Calculations on the (001) surface of Pb3S2I2 [C2/m] (16.2 Å film) with HLE17 yield an electron affinity (EA) of 4.5 eV. Calculations on a silver substitutional on palladium (Ag_Pd) in Ca2PtPdSn4 [Amm2] (1 in every 4 substituted) with HSE12s yield a DOS near EF (about ±0.4 eV) of 0.284 states/eV per atom. Calculations on a (11-20) film of Ba2AuCu (thickness ~9 Å, Pt replacing the outermost Au atoms) with vdW-DF-cx yield a WF of 1.8 eV. Calculations on a tin substitutional on sulfur (Sn_S) in platinum(II) sulfide (PtS) [P42/mmc] (1 in every 16 substituted) with r2SCAN yield a substitutional energy of 3.2 eV. With MACE-MPA-0 (machine-learned potential), we obtain for Hf2ZrTiIr8Zn4 [Imm2] a formation energy from the elements of -0.6 eV atom⁻¹. Calculations on Au3Bi5Sb [P31m] with PET-OMat-S (machine-learned potential) (remark: without LO-TO splitting) yield a highest optical phonon frequency at Γ of 141 cm⁻¹. Calculations on Zr3N [R-3c] with PBEsol yield a DOS near EF (about ±0.2 eV) of 0.815 states/eV per atom, an isotropic shear modulus μ (Hill approximation) of 69.22 GPa, an aggregate Young's modulus Y (VRH) of 178.6 GPa, an elastic constant C11 of 231.8 GPa, an elastic constant C12 of 95.98 GPa and an elastic constant C13 of 96.82 GPa. With optB86b-vdW, we obtain for LaZrPd2Sb2 [P-3m1] (remark: doubtful: it includes the strain energy of another functional's geometry) a formation energy from the elements of -0.9 eV atom⁻¹. Calculations on the (010) surface of Ca2CrNbO6 [P21/c] (5.5 Å film) with HSE06 (remark: not the ground state) yield an average nearest-neighbor distance of 1.948 Å, a separation of the film's two opposite outermost atomic planes of 4.901 Å and a minimum atomic pair distance r_min of 1.806 Å. With PET-OMat-S (machine-learned potential), we obtain for RuRhAl2 [P4/mmm] a volume of 14 Å^3/atom. With HSE06, we obtain for a neutral phosphorus-on-aluminum antisite defect (P_Al) (site 2 of 2) in In2AlP3 [Pm] (relative to the pure elements, supercell of 24 atoms) (remark: doubtful: it includes the strain energy of another functional's geometry) a formation enthalpy of 3.5 eV. With r2SCAN, we obtain for a neutral vacant aluminum site (Va_Al) in LaIrAl [Pnma] (24-atom simulation cell) a DOS near EF (about ±0.4 eV) of 0.591 states/eV per atom. Calculations on a neutral chlorine-on-nickel antisite defect (Cl_Ni) in Fr2NiCl6 [Fm-3m] (relative to the pure elements, supercell of 36 atoms) with r2SCAN yield a formation enthalpy of 5.7 eV. With CAM-B3LYP, we obtain for MoPt2Se5Te [Cm] (remark: doubtful) a theoretical band gap of 2.7 eV. Calculations on a neutral titanium-on-tungsten antisite defect (Ti_W) in Ti5WRu4 [P4/mmm] (relative to the pure elements, supercell of 40 atoms) with optPBE-vdW (remark: doubtful: it includes the strain energy of another functional's geometry) yield a formation enthalpy of -0.1 eV. Calculations on the (100) surface of AgPbSeF [P4/nmm] (12.3 Å film) with r²SCAN+SOC (remark: doubtful: it includes the strain energy of another functional's geometry) yield a surface energy per unit area of 0.4 J m⁻². With PBEsol, we obtain for Ga substituting for Al (6-fold site) in Bi2Al4O9 [Pbam] (1 in 8) a theoretical widest DOS gap near the Fermi level EF of 2.772 eV and a theoretical E_gap (HOMO-LUMO) of 2.772 eV. Calculations on a sheet of AuSb2S2 [P21/m] (1 monolayer) with HISS yield a theoretical band gap of 0.0 eV. With HSE06, we obtain for an indium substitutional on silicon (In_Si) in Sc5Si3 [P63/mcm] (1 in every 12 substituted) a DOS near EF (about ±0.4 eV) of 0.451 states/eV per atom. With HSE06, we obtain for Nb3Ru4Al(110) surface [P4/mmm] (6.5 Å thick) a theoretical band gap of 0.0 eV. With PET-OMat-S (machine-learned potential), we obtain for FePtMn2Ni4 [Amm2] an isotropic shear modulus μ (Hill approximation) of 74.27 GPa, an aggregate Young's modulus Y (VRH) of 190.4 GPa, a highest Γ-point phonon frequency of the simulation cell of 272.0 cm⁻¹, a Hill-averaged Poisson ratio of 0.282, a longitudinal sound velocity vl (polycrystalline) of 4.901 km s⁻¹ and a vt (polycrystal) of 2.701 km s⁻¹. Calculations on a neutral vacant molybdenum site (Va_Mo) in VWMoMn [F-43m] (relative to the pure elements, supercell of 32 atoms) with r2SCAN (remark: doubtful: the cells may be in different spin or electronic states, so their differences needn't come from the stated change) yield a formation enthalpy of 1.7 eV. With MACE-MPA-0 (machine-learned potential), we obtain for Ti4CoPd(110) surface [P4/mmm] (8.5 Å thick) a surface energy per unit area of 1.8 J m⁻². Calculations on Rb substituting for Ba in BaCd2 [Imma] (1 in 8) with r2SCAN yield an a-axis lattice constant of 5.301 Å, a unit cell dimension b of 8.527 Å, a unit-cell parameter c of 8.486 Å, an average bond length at the dopant site (16 nearest neighbors) of 3.870 Å and a relative change in mean atomic volume of 0.418 %.